Relaxed structures from a DFT study of W on Al's site in Al2SbAs (P-4m2)

They can include metastable forms and reference structures, such as a clean host or a free molecule. Learned potentials proposed many of the starting structures, and made any amorphous part.

A periodic cell (Al23As12Sb12W, charge -2, net moment 3 μB), relaxed in DD-RSH-CAM with forces of up to 0.19 eV/Å left:
48
Lattice="-4.1789 -8.3578 -5.9181 4.1789 -8.3578 5.9181 -8.3578 4.1789 5.9181" pbc="T T T"
W -4.172 -5.937 -3.804
As -6.509 -6.435 -2.974
Al -5.694 -4.308 -1.988
Al -2.668 -4.3 -1.998
Al -2.065 -12.534 -1.601
Al -2.067 -8.401 -1.627
Al -6.325 -8.42 -1.543
Sb -8.071 -4.216 -0.227
Sb -0.282 -4.069 -0.154
Sb -4.167 -12.541 0.027
Sb -4.176 -8.328 -0.007
Sb -0.018 -12.505 0.069
Sb 0.029 -16.397 0.189
Sb -4.173 -4.148 0.177
Al -8.328 -6.182 1.522
Al -0.019 -6.096 1.526
Al -8.168 -2.221 1.478
Al 0.022 -2.01 1.502
Al -4.185 -10.43 1.602
Al -0.003 -10.342 1.564
Al -4.17 -6.279 1.656
Al -4.115 -2.038 1.691
As -2.075 -10.42 2.933
As -10.419 -6.279 2.914
As -10.174 -2.232 2.885
As -6.272 -10.448 2.988
As 2.023 -10.387 2.999
As -6.281 -6.279 2.99
As -2.058 -6.283 2.988
As 2.049 -6.263 2.966
As -6.207 -2.057 3.004
As -2.012 -2.106 2.997
Al -2.078 -8.381 4.337
Al -6.259 -4.161 4.324
Al -2.083 -4.194 4.343
Al -6.288 -8.368 4.367
Al 2.172 -8.312 4.409
Al -6.388 0.018 4.405
Al -6.252 -12.497 4.467
Sb 0.006 -8.361 5.94
Sb -8.358 -4.072 5.906
Sb -4.168 -8.372 5.951
Sb -4.18 -4.192 5.953
Sb -4.241 -0.011 5.965
Al -0.195 -6.279 7.534
Al -4.255 -6.283 7.566
Al -4.201 -2.093 7.557
As -2.21 -6.233 8.967

A periodic cell (Al23As12Sb12W, charge -1, net moment 2 μB), relaxed in DD-RSH-CAM with forces of up to 0.14 eV/Å left:
48
Lattice="-4.1789 -8.3578 -5.9181 4.1789 -8.3578 5.9181 -8.3578 4.1789 5.9181" pbc="T T T"
W -4.1 -6.262 -4.004
As -6.402 -6.272 -2.995
Al -2.057 -12.545 -1.606
Al -6.282 -8.357 -1.64
Al -2.07 -8.373 -1.616
Al -6.293 -4.189 -1.64
Al -2.083 -4.166 -1.62
Sb -8.348 -8.36 -0.001
Sb 0 -8.393 0.015
Sb -4.185 -8.347 -0.032
Sb -8.368 -4.176 -0.015
Sb -4.188 -4.189 -0.033
Sb -0.008 -4.147 0.014
Sb -0.035 -16.527 0.065
Sb -0.025 -12.718 0.059
Al -0.014 -10.538 1.558
Al -4.197 -10.442 1.567
Al -8.354 -6.263 1.588
Al -4.184 -6.267 1.579
Al 0 -6.268 1.568
Al -8.231 -2.087 1.564
Al -4.127 -2.096 1.564
Al 0.032 -2 1.555
As -6.28 -10.442 2.949
As -2.106 -10.447 2.935
As -2.089 -6.27 2.942
As -2.053 -2.098 2.937
As 2.055 -10.451 2.953
As -10.435 -6.267 2.955
As -6.268 -6.274 2.963
As 2.072 -6.272 2.954
As -10.218 -2.094 3.002
As -6.183 -2.09 2.959
Al -6.331 -12.512 4.343
Al -6.32 -8.371 4.339
Al -2.098 -8.365 4.3
Al 2.113 -8.357 4.314
Al -6.27 -4.179 4.317
Al -2.087 -4.177 4.302
Al -6.274 0.001 4.325
Sb -4.188 -8.35 5.903
Sb -0.002 -8.359 5.896
Sb -4.177 -4.182 5.915
Sb 0.005 -4.183 5.899
Al -4.222 -6.269 7.515
Al -0.109 -6.271 7.494
Al -4.199 -2.09 7.511
As -2.158 -6.258 8.899

A periodic cell (Al23As12Sb12W, charge -1, net moment 4 μB), relaxed in DD-RSH-CAM:
48
Lattice="-4.1789 -8.3578 -5.9181 4.1789 -8.3578 5.9181 -8.3578 4.1789 5.9181" pbc="T T T"
W -4.16 -6.276 -4.089
As -6.432 -6.275 -2.941
Al -2.069 -12.536 -1.616
Al -6.289 -8.338 -1.601
Al -2.055 -8.334 -1.586
Al -6.311 -4.203 -1.603
Al -2.063 -4.194 -1.583
Sb -0.027 -16.601 -0.021
Sb -8.365 -8.358 0.022
Sb -4.176 -8.345 -0.027
Sb -8.387 -4.161 0.009
Sb -4.183 -4.18 -0.036
Sb 0.017 -4.135 0.032
Al -0.013 -10.546 1.576
Al -4.191 -10.446 1.556
Al -8.354 -6.253 1.593
Al -4.177 -6.258 1.565
Al 0.002 -6.269 1.572
Al -8.265 -2.081 1.599
Al -4.13 -2.091 1.565
Al 0.034 -1.994 1.583
As -2.11 -10.468 2.943
As -6.27 -10.447 2.938
As -6.253 -6.258 2.947
As -2.09 -6.267 2.941
As -2.058 -2.073 2.949
As 2.059 -10.481 2.962
As 2.075 -6.278 2.954
As -10.43 -6.239 2.973
As -10.267 -2.085 3.007
As -6.187 -2.088 2.958
Al -6.3 -12.527 4.318
Al -6.286 -8.36 4.306
Al -2.101 -8.368 4.297
Al 2.084 -8.373 4.303
Al -6.258 -4.178 4.319
Al -2.082 -4.17 4.303
Al -6.265 0.003 4.326
Sb -8.357 -8.482 5.894
Sb -4.186 -8.364 5.9
Sb -0.009 -8.357 5.892
Sb -8.336 -4.226 5.947
Sb -4.169 -4.184 5.917
Sb 0.008 -4.189 5.894
Al -4.226 -6.281 7.505
Al -0.096 -6.274 7.497
Al -4.197 -2.092 7.513
As -2.156 -6.272 8.877

A periodic cell (Al23As12Sb12W, net moment 1 μB), relaxed in DD-RSH-CAM with forces of up to 0.14 eV/Å left:
48
Lattice="-4.1789 -8.3578 -5.9181 4.1789 -8.3578 5.9181 -8.3578 4.1789 5.9181" pbc="T T T"
As -6.316 -6.271 -2.951
Al -2.085 -12.546 -1.598
Al -6.28 -8.387 -1.611
Al -2.094 -8.383 -1.591
Al -6.284 -4.158 -1.608
Al -2.094 -4.151 -1.59
Sb 0.005 -16.641 0.04
Sb 0.001 -12.612 0.034
Sb -4.194 -8.357 -0.008
Sb -0.004 -8.368 0.003
Sb -8.369 -4.175 -0.003
Sb -4.192 -4.179 -0.01
Sb -0.004 -4.168 0.007
Al -0.009 -10.475 1.588
Al -4.193 -10.445 1.583
Al -8.36 -6.27 1.584
Al -4.185 -6.269 1.585
Al -0.001 -6.268 1.588
Al -8.334 -2.083 1.583
Al -4.177 -2.091 1.582
Al 0.011 -2.065 1.592
W -0.001 -14.63 1.71
As -6.281 -10.445 2.949
As -2.104 -10.44 2.947
As -2.092 -6.27 2.948
As -2.089 -2.105 2.944
As 2.079 -10.439 2.958
As -10.437 -6.277 2.963
As -6.276 -6.274 2.953
As 2.084 -6.27 2.963
As -10.411 -2.091 2.989
As -6.255 -2.09 2.957
Al -6.282 -12.525 4.309
Al -6.278 -8.364 4.314
Al -2.097 -8.357 4.308
Al 2.097 -8.354 4.321
Al -6.276 -4.182 4.312
Al -2.095 -4.182 4.308
Al -6.277 0 4.315
Sb -4.182 -8.35 5.91
Sb -0.005 -8.361 5.907
Sb -4.184 -4.181 5.91
Sb -0.006 -4.178 5.911
Sb -4.183 -0.008 5.915
Al -4.203 -6.265 7.507
Al -0.05 -6.269 7.496
Al -4.194 -2.096 7.505
As -2.12 -6.264 8.879

A periodic cell (Al23As12Sb12W, net moment 3 μB), relaxed in DD-RSH-CAM:
48
Lattice="-4.1789 -8.3578 -5.9181 4.1789 -8.3578 5.9181 -8.3578 4.1789 5.9181" pbc="T T T"
W -4.163 -6.261 -4.098
As -6.44 -6.276 -3.008
Al -2.095 -12.55 -1.586
Al -6.303 -8.358 -1.618
Al -2.065 -8.362 -1.603
Al -6.304 -4.192 -1.624
Al -2.068 -4.176 -1.604
Sb -0.015 -16.625 0.032
Sb -0.007 -12.62 0.026
Sb 0.005 -8.389 0.011
Sb -4.188 -8.341 -0.041
Sb -8.364 -4.175 0.005
Sb -4.186 -4.2 -0.041
Sb 0.001 -4.151 0.015
Al -0.017 -10.492 1.604
Al -4.197 -10.437 1.56
Al -8.355 -6.268 1.59
Al -4.187 -6.272 1.577
Al -0.008 -6.269 1.581
Al -8.232 -2.084 1.572
Al -4.144 -2.103 1.562
Al 0.019 -2.045 1.602
As -2.118 -10.454 2.946
As -6.275 -10.444 2.944
As -2.096 -6.267 2.946
As -2.075 -2.09 2.947
As 2.063 -10.443 2.972
As -10.431 -6.275 2.971
As -6.27 -6.28 2.963
As 2.072 -6.271 2.957
As -10.263 -2.091 2.95
As -6.188 -2.091 2.965
Al -6.286 -12.515 4.332
Al -6.275 -8.372 4.331
Al -2.099 -8.361 4.301
Al 2.079 -8.348 4.332
Al -6.269 -4.184 4.316
Al -2.099 -4.176 4.308
Al -6.275 0.003 4.322
Sb -4.174 -8.355 5.912
Sb -0.02 -8.358 5.909
Sb -4.185 -4.183 5.915
Sb -0.018 -4.181 5.909
Sb -4.189 -0.002 5.926
Al -4.231 -6.268 7.506
Al -0.146 -6.268 7.487
Al -4.197 -2.095 7.507
As -2.179 -6.256 8.899
